Calculated properties

At the r²SCAN level, Gd<sub>12</sub>V<sub>11</sub>O<sub>36</sub> in #2 shows a formation enthalpy of -3.26 eV per atom.
At the r²SCAN level, Eu<sub>6</sub>ClF<sub>13</sub> in #14 shows a formation enthalpy of -4.12 eV per atom.
According to r²SCAN, Cu<sub>24</sub>Al<sub>7</sub>Sn in #139 has a formation enthalpy of -0.16 eV per atom.
According to r²SCAN, Er<sub>2</sub>Pd<sub>6</sub>Be in #225 has a formation enthalpy of -0.95 eV per atom.
According to r²SCAN, CsRh<sub>3</sub>O<sub>6</sub> in #12 has a formation enthalpy of -1.10 eV per atom.
According to r2SCAN+U, MoO(AsO4) in Pnma has a formation enthalpy of -1.67 eV per atom.
At the r²SCAN level, Li<sub>2</sub>Hg in #191 shows a formation enthalpy of -0.28 eV per atom.
According to r²SCAN, Ca<sub>7</sub>H<sub>12</sub>F<sub>2</sub> in #12 has a formation enthalpy of -1.16 eV per atom.
According to r2SCAN+rVV10, BaCdSiTe<sub>4</sub> in #125 has a formation enthalpy of -0.80 eV per atom.
At the r2SCAN+U level, the silver manganese fluoride AgMnF6 in #2 shows a formation enthalpy of -2.08 eV per atom.
At the HSE06 level, MgCd<sub>3</sub>GeS<sub>6</sub> in #9 shows a formation enthalpy of -0.81 eV per atom.
According to r2SCAN+rVV10, Na<sub>4</sub>Pd<sub>2</sub>P<sub>4</sub>H in #128 has a formation enthalpy of -0.43 eV per atom.
According to r2SCAN+rVV10, PdPtSb2Se2 in P21 has a formation enthalpy of -0.45 eV per atom.
According to r²SCAN, CaHf8Zr12Nb6N27 in Fm-3m has a formation enthalpy of -1.74 eV per atom.
According to r2SCAN+U, BaV<sub>10</sub>O<sub>15</sub> in #64 has a formation enthalpy of -2.56 eV per atom.
At the r²SCAN level, YZr<sub>2</sub>TaSnC<sub>3</sub> in #186 shows a formation enthalpy of -0.83 eV per atom.